Computed values

crystal	symmetry	case	theory	remark	defect formation enthalpy ΔHf [eV]
Cs2PbCl2At2	I4/mmm	neutral Cl-on-At antisite, 35-atom cell, from the pure elements	DFT (PBEsol)	-	-0.77
ScTiMn4 intermetallic	F-43m, #216	neutral Ti_Sc, vs. pure elements, 24 atoms/cell	r2SCAN meta-GGA	doubtful	-0.57
ordered GaAs0.625Sb0.375	Pmm2, #25	neutral V_Sb (site 1 of 2), vs. pure elements, 32 atoms/cell	r2SCAN+D3(BJ)	-	3.06
CeNi9Si2	I41/amd	neutral Si-on-Ni antisite (10-fold site), 24-atom cell, from the pure elements	SevenNet-0 (machine-learned potential)	-	-0.78
CoGeTe	Pbca, #61	neutral V_Te, vs. pure elements, 24 atoms/cell	HSE06 hybrid DFT	doubtful: it includes the strain energy of another functional's geometry	3.43
Ti2NbRu6Al3	P-3m1	neutral Al-on-Ru antisite (next to 4 Al, 1 Nb and 3 Ti), 36-atom cell, from the pure elements	HSE06 hybrid DFT	doubtful: it includes the strain energy of another functional's geometry	-0.27
Sr2LaNbN4	Pmn21	neutral La interstitial, 32-atom cell, from the pure elements	HSE06 hybrid DFT	doubtful: it includes the strain energy of another functional's geometry	4.03
NbMnPt14 intermetallic	P4/mmm, #123	neutral V_Pt (site 5 of 5), vs. pure elements, 32 atoms/cell	mBEEF	doubtful: it includes the strain energy of another functional's geometry	1.62